First-principles data

Mo [Im-3m], randomly placed S atoms on Mo sites, 3.0 per 100 lattice sites | PBEsol | shortest distance from S to the nearest S: 3.19 Å | shortest distance from S to the nearest Mo: 2.42 Å | shortest distance from Mo to the nearest Mo: 2.64 Å